When RaLaFe2O5 (space group P4/mmm) is calculated with DFT-r2SCAN, the incompressibility is 142 GPa.